When Se_Cl (1-fold site) in potassium μ-oxo-bis(pentachlororuthenate(IV)) (K4Ru2OCl10) in #139 (1 in 20) is calculated with r2SCAN meta-GGA, the ΔE_sub is 1.92 eV.